VAg (Pmma); r2SCAN; density of states N(E) averaged over approximately EF ± 0.2 eV 0.971 states/eV per atom; Fermi velocity averaged over the Fermi surface 2.985 10⁵ m/s; directionally averaged bare plasma frequency 4.044 eV; direction-averaged ρλ 10.62 10⁻¹⁶ Ω m²
Zn2BC2 (I4/mmm); PBEsol; density of states N(E) averaged over approximately EF ± 0.2 eV 0.156 states/eV per atom; G_VRH 40.40 GPa; E_Hill 110.6 GPa; elastic stiffness constant C11 211.8 GPa; elastic stiffness constant C12 112.3 GPa; elastic stiffness constant C13 54.56 GPa
SrSi (Pnma); r2SCAN+rVV10; density of states N(E) averaged over approximately EF ± 0.2 eV 0.254 states/eV per atom
YTi2N3 (I4/mmm), on the lattice of YZr2N3; MS0; density of states N(E) averaged over approximately EF ± 0.2 eV 0.433 states/eV per atom
Ti2Cu3Ga (R-3m); PBEsol; density of states N(E) averaged over approximately EF ± 0.2 eV 0.736 states/eV per atom; spin polarization ratio near the Fermi energy 11.72 %; G_VRH 77.80 GPa; E_Hill 198.6 GPa; elastic stiffness constant C11 253.0 GPa; elastic stiffness constant C12 96.99 GPa
TaNbWRu3 (Pm); SG4; density of states N(E) averaged over approximately EF ± 0.2 eV 0.479 states/eV per atom
ZrTiNbN3 (Imm2); TM; density of states N(E) averaged over approximately EF ± 0.2 eV 0.395 states/eV per atom
SrAlSi (P4/nmm); PBEsol; density of states N(E) averaged over approximately EF ± 0.2 eV 0.683 states/eV per atom; directionally averaged bare plasma frequency 4.270 eV; intraband plasma frequency ωp (E ∥ ab) 4.762 eV; ωp ∥ c 3.055 eV; direction-averaged ρλ 13.97 10⁻¹⁶ Ω m²; ρ0λ within the basal plane 11.61 10⁻¹⁶ Ω m²